Simulation summary

| compound | space group | theory | volume [Å³ per atom] |
|---|---|---|---|
| Mg4Zn4Sn7As16 | P-4, no. 81 | r²SCAN+rVV10 | 25.8 |